Simulation summary

compound	space group	method	heat of formation [eV/atom]
Al2BP2As	#156	PET-MAD-S 1.6+D3(BJ) (machine-learned potential)	-0.39